First-principles data

| crystal | space group | system | theory | remark | calculated band gap [eV] | experimental value |
|---|---|---|---|---|---|---|
| In2HfS3 | P21/m | start: r²SCAN | GW (G0W0@r2SCAN) | - | 0.71 | - |
| HoFeCo | Imma, No. 74 | - | r²SCAN | 4f levels left out | 0.00 | - |
| Y2MgPd3 | P4/mmm, No. 123 | - | r²SCAN | - | 0.00 | - |
| Na4GaAl2Si3O12Br | Cc, No. 9 | - | HSE06 | - | 5.93 | - |
| TlCuThSe3 | Cmcm, No. 63 | - | r²SCAN | - | 2.02 | - |
| TaBr4Cl | P-1 | - | HSE06 | - | 3.10 | - |
| NaPbF3 | R3c | - | HSE06 | - | 5.74 | - |
| Y3AlSe6 | Cmc2_1, No. 36 | - | DD-r2SCANH with spin-orbit coupling | - | 3.00 | - |
| Dy4Te3S4 | C2/m | - | HSE06 | 4f levels left out | 2.08 | - |
| LaTaO4 | Cmc21 | - | HSE06 | - | 4.92 | - |
| BaBAsO5 | P3121 | - | HSE06 | - | 5.87 | - |
| Tl4GeS4 | Cc, No. 9 | - | HSE06 | - | 2.32 | Tl4GeS4 (phase not stated): band gap = 2.1 eV |
| RbThF5 | C2/c | - | HSE06 | - | 9.22 | - |
| Sr2Zn2As3 | C2/m, No. 12 | - | DD-r2SCANH with spin-orbit coupling | - | 0.71 | - |
| dolomite-type MgSn(BO3)2 | - | - | DD-r2SCANH with spin-orbit coupling | - | 7.70 | - |
| KSbSe2 | P-1 | - | r2SCAN+rVV10 | - | 1.64 | - |
| monoclinic lanthanum borate | - | - | DD-RSH-CAM with spin-orbit coupling | - | 8.00 | - |
| Rb3SbO3 | P2_13, No. 198 | - | HSE06 | - | 4.34 | - |
| holmium oxide | C2/m, No. 12 | - | HSE06 | 4f levels left out | 5.63 | Ho2O3 (Ia-3): band gap = 5.3 eV |
| pyrochlore neodymium zirconate | - | - | r²SCAN | 4f levels left out | 4.10 | - |
| Y2Tl3 | P4/m, No. 83 | - | r²SCAN | - | 0.00 | - |
| Ti7Nb3Ga3Sb3 | P-62m, No. 189 | - | r2SCAN+rVV10 | - | 0.00 | - |
| Sr2Ga2S5 | Pbca, No. 61 | - | HSE06 | - | 3.72 | - |
| LaNi2Si2 | I4/mmm, No. 139 | - | r²SCAN | - | 0.00 | - |